DFT results

crystal  space group  method  electronic DOS at the Fermi energy [per eV per atom]
PdAg3Zn6  P21/m  r²SCAN  0.25